{"formula": "MnPd4Pt2", "sg": "P1, no. 1", "xc": "DFT-r2SCAN", "density of states at the Fermi level [per eV per atom]": 1.27}
{"formula": "Ca2AgGa5", "sg": "Cmcm", "xc": "DFT-r2SCAN", "density of states at the Fermi level [per eV per atom]": 0.35}
{"formula": "Ti5Co3", "sg": "P4/mmm, no. 123", "xc": "DFT-r2SCAN", "density of states at the Fermi level [per eV per atom]": 0.65}
{"formula": "ordered ZnGa1.75Al0.25", "sg": "P-3m1, no. 164", "xc": "DFT-r2SCAN", "density of states at the Fermi level [per eV per atom]": 0.31}
{"formula": "Sr2NiNbO6", "sg": "I4/m", "xc": "r2SCAN+U", "density of states at the Fermi level [per eV per atom]": 0.092}
{"formula": "SrPdZn2Si", "sg": "Imm2, no. 44", "xc": "DFT-r2SCAN", "density of states at the Fermi level [per eV per atom]": 0.42}
{"formula": "MnIrGe", "sg": "P-62m, no. 189", "xc": "DFT-r2SCAN", "density of states at the Fermi level [per eV per atom]": 0.37}
{"formula": "Ni4Pd", "sg": "Immm", "xc": "DFT-r2SCAN", "density of states at the Fermi level [per eV per atom]": 1.20}
{"formula": "Hf3IrGa3", "sg": "Cmcm, no. 63", "xc": "DFT-r2SCAN", "density of states at the Fermi level [per eV per atom]": 0.51}
{"formula": "Ti2Ta2Pt", "sg": "I4/mmm", "xc": "DFT-r2SCAN", "density of states at the Fermi level [per eV per atom]": 0.81}
{"formula": "In2AsSe", "sg": "R-3m", "xc": "DFT-r2SCAN", "density of states at the Fermi level [per eV per atom]": 0.19}
{"formula": "Ni3IrZn4", "sg": "Pmmm, no. 47", "xc": "DFT-r2SCAN", "density of states at the Fermi level [per eV per atom]": 0.27}
{"formula": "FePt9In2", "sg": "P4/mmm, no. 123", "xc": "DFT-r2SCAN", "density of states at the Fermi level [per eV per atom]": 0.65}
{"formula": "La2FeSi2", "sg": "C2/m, no. 12", "xc": "DFT-r2SCAN", "density of states at the Fermi level [per eV per atom]": 0.52}
{"formula": "Zr3Cu2Au", "sg": "P4mm, no. 99", "xc": "DFT-r2SCAN", "density of states at the Fermi level [per eV per atom]": 0.61}
{"formula": "Sc2Hf6Zr", "sg": "C2/m, no. 12", "xc": "DFT-r2SCAN", "density of states at the Fermi level [per eV per atom]": 0.82}
{"formula": "Sc6Pd5Au", "sg": "Cmmm, no. 65", "xc": "DFT-r2SCAN", "density of states at the Fermi level [per eV per atom]": 0.63}
{"formula": "Ti3Mn2Fe", "sg": "P4/mmm, no. 123", "xc": "DFT-r2SCAN", "density of states at the Fermi level [per eV per atom]": 0.71}
{"formula": "Ag2Ga13", "sg": "R-3m", "xc": "DFT-r2SCAN", "density of states at the Fermi level [per eV per atom]": 0.31}
{"formula": "LaYTe6", "sg": "Amm2, no. 38", "xc": "r2SCAN+rVV10", "density of states at the Fermi level [per eV per atom]": 0.20}
{"formula": "Hf2Te3", "sg": "R-3", "xc": "r2SCAN+rVV10", "density of states at the Fermi level [per eV per atom]": 0.37}
{"formula": "TiTaNiPt", "sg": "P4mm, no. 99", "xc": "DFT-r2SCAN", "density of states at the Fermi level [per eV per atom]": 0.53}
{"formula": "Zn2Ga3Al2", "sg": "Immm", "xc": "DFT-r2SCAN", "density of states at the Fermi level [per eV per atom]": 0.30}
{"formula": "MnInZrS3", "sg": "Cmcm", "xc": "DFT-r2SCAN", "density of states at the Fermi level [per eV per atom]": 0.27}